{"compound": "Mn7Fe", "space_group": "Fm-3m", "system": "Co substituting for Mn (next to 12 Mn), 1 in 28", "method": "DFT-PBEsol", "density of states within about 0.4 eV of the Fermi energy [states/eV per atom]": 1.425, "spin polarization near EF [%]": -4.98, "maximum spin magnetic moment on a single atom [Bohr magnetons]": 1.197}
{"compound": "NbMoO5", "space_group": "P4/nmm", "method": "r2SCAN+D3(BJ)-ATM+SOC", "density of states within about 0.4 eV of the Fermi energy [states/eV per atom]": 0.320}
{"compound": "tetragonal In2Zr4N", "space_group": "I41/amd, No. 141", "system": "Hf_Zr (14-fold site), substituted fraction x = 1/16", "method": "DFT (r2SCAN)", "density of states within about 0.4 eV of the Fermi energy [states/eV per atom]": 0.569}
{"compound": "LaGa2Al2", "space_group": "I4/mmm", "system": "Ba substituting for La, 1 in 9", "method": "r2SCAN+SOC", "density of states within about 0.4 eV of the Fermi energy [states/eV per atom]": 0.414}
{"compound": "tetragonal ZnCaSi2N4", "space_group": "I-4, No. 82", "system": "V_Si⁰ (site 1 of 2), relative to the pure elements, supercell of 40 atoms", "method": "DFT-PBEsol", "ΔEf [eV]": 9.00}
{"compound": "K2NaGaAs2", "system": "(010) film, about 7 Å thick, with Cs for the outermost K", "method": "HISS", "calculated E_gap [eV]": 1.07}
{"compound": "cubic CuRuYLa(110) slab", "space_group": "F-43m, No. 216", "system": "4.9 Å thin film", "method": "vdW-DF3-opt1", "work function Φ [eV]": 2.90}
{"compound": "monoclinic Pt7Ti", "space_group": "C2/m, No. 12", "system": "Mo_Ti, substituted fraction x = 1/4", "method": "DFT (LDA)", "density of states within about 0.4 eV of the Fermi energy [states/eV per atom]": 0.934}
{"compound": "Pt2Ag3", "space_group": "I4/mmm", "system": "(101) surface, 8.3 Å film", "method": "v2-sregTM", "work function Φ [eV]": 4.74}
{"compound": "cubic ZnMg3N", "space_group": "Pm-3m, No. 221", "method": "HSE12s", "compression modulus [GPa]": 76}
{"compound": "tetragonal GaZn3Ba(100) slab", "space_group": "I4mm, No. 107", "system": "4.5 Å thin film", "method": "BEEF-vdW", "density of states within about 0.2 eV of the Fermi energy [states/eV per atom]": 0.699}
{"compound": "triclinic AuMgF5", "space_group": "P-1, No. 2", "system": "Fe_Mg, substituted fraction x = 1/4", "method": "DFT-PBEsol", "calculated HOMO-LUMO gap [eV]": 0.061}
{"compound": "tetragonal In4P2AsSb", "space_group": "P-4m2, No. 115", "system": "Te_Sb, substituted fraction x = 1/4", "method": "SCAN+rVV10", "calculated HOMO-LUMO gap [eV]": 0.000}
{"compound": "tetragonal Nb4Ta5Zr", "space_group": "P4/mmm, No. 123", "method": "PET-MAD-S 1.6 (machine-learned potential)", "atomic volume [Å³/atom]": 18.7}
{"compound": "tetragonal Zn4FeSc5", "space_group": "P4/mmm, No. 123", "method": "DFT-PBEsol", "atomic volume [Å³/atom]": 17.2}
{"compound": "MgCd4Se5", "space_group": "Cm", "system": "(010) surface, 6.4 Å film", "method": "r2SCAN+D4", "electron affinity (EA) [eV]": 3.85}
{"compound": "tetragonal AgSbTe2", "space_group": "I41/amd, No. 141", "system": "Ge_Sb, substituted fraction x = 1/8", "method": "GAM", "substitution energy [eV]": 0.22}
{"compound": "Mg5In", "space_group": "C2/m", "system": "Zn substituting for Mg (site 3 of 3), 1 in 45", "method": "DFT (r2SCAN)", "remark": "doubtful", "density of states within about 0.4 eV of the Fermi energy [states/eV per atom]": 0.360}
{"compound": "orthorhombic AgW(100) slab", "space_group": "Cmme, No. 67", "system": "9.4 Å thin film", "method": "DFT (LDA)", "work function Φ [eV]": 4.47}
{"compound": "Ca4MgTe3S2", "space_group": "Imm2", "method": "DFT (r2SCAN)", "ΔEf [eV per atom]": -1.88}
{"compound": "Mn2Ge", "system": "slab model of the (10-10) surface, roughly 14 Å in thickness, outermost Mn sites occupied by Ti", "method": "BLYP", "magnetization M [Bohr magnetons per atom]": 1.25}
{"compound": "rhombohedral VNb4ZrN6", "space_group": "R3, No. 146", "system": "Vac_N⁰ (site 1 of 2), relative to the pure elements, supercell of 48 atoms", "method": "r2SCAN+SOC", "remark": "doubtful: it includes the strain energy of another functional's geometry", "ΔEf [eV]": 3.08}
{"compound": "monoclinic Ag5Au7", "space_group": "C2/m, No. 12", "system": "V_Ag⁰ (next to 2 Ag and 10 Au), in the gold-rich limit, using a cell of 36 atoms", "method": "PET-OMat-S (machine-learned potential)", "ΔEf [eV]": 0.48}
{"compound": "triclinic CrSr2BaF8(110) slab", "space_group": "P-1, No. 2", "system": "3.5 Å thin film", "method": "r2SCAN+rVV10", "magnetization M [Bohr magnetons per atom]": 0.33}